- BaFeSi$_3$ in I4mm, V$_{\mathrm{Si}}^{0}$ defect (5-fold site), 25-atom cell, from the pure elements: PET-OMat-S (machine-learned potential) formation energy 0.27 eV
- KTaO$_3$ in R$\bar{3}$, V$_{\mathrm{K}}^{0}$ defect, 40-atom cell, from the pure elements: N12 formation energy 4.38 eV
- InGa$_2$TeSe$_2$ in P3m1, V$_{\mathrm{Ga}}^{0}$ defect (next to 1 In and 3 Se), 48-atom cell, from the pure elements: r2SCAN+D3(BJ) formation energy 2.38 eV
- Ba$_2$MgAu$_3$Zn$_4$ in P$\bar{4}$m2, V$_{\mathrm{Au}}^{0}$ defect (4-fold site), 30-atom cell, from the pure elements: r2SCAN (remark: doubtful: it includes the strain energy of another functional's geometry) formation energy 1.85 eV
- Y5NiPb3 in P63/mcm, neutral Pb-on-Y antisite (8-fold site), 36-atom cell, from the pure elements: PET-OMat-S (machine-learned potential) formation energy 1.17 eV
- Ti$_5$Al$_{11}$ in P4mm, V$_{\mathrm{Ti}}^{0}$ defect (site 4 of 5), 32-atom cell, Ti-rich: PBEsol formation energy 1.98 eV
- Ba$_5$Al$_5$Si in P$\bar{6}$m2, V$_{\mathrm{Ba}}^{0}$ defect (16-fold site), 44-atom cell, from the pure elements: PBEsol (remark: doubtful) formation energy 1.65 eV
- In$_6$As$_5$Sb in P$\bar{1}$, V$_{\mathrm{In}}^{0}$ defect (next to 6 As), 24-atom cell, from the pure elements: HSE06 (remark: doubtful: it includes the strain energy of another functional's geometry) formation energy 1.89 eV
- Ti$_2$AlSn in P4/mmm, C$_{\mathrm{i}}^{0}$ defect, 32-atom cell, from the pure elements: vdW-DF-cx (remark: doubtful: it includes the strain energy of another functional's geometry) formation energy -0.68 eV
- HfMoSi$_4$ in P4/mmm, V$_{\mathrm{Si}}^{0}$ defect (14-fold site), 24-atom cell, from the pure elements: LAK (remark: doubtful: it includes the strain energy of another functional's geometry) formation energy 2.38 eV
- Nb$_2$MoRu$_9$ in P4/mmm, Ru$_{\mathrm{Nb}}^{0}$ defect, 48-atom cell, from the pure elements: BEEF-vdW (remark: doubtful: it includes the strain energy of another functional's geometry) formation energy 0.95 eV
- Ca$_3$NTe in Pm$\bar{3}$m, V$_{\mathrm{Te}}^{0}$ defect, 40-atom cell, from the pure elements: AM05 (remark: doubtful: it includes the strain energy of another functional's geometry) formation energy 3.90 eV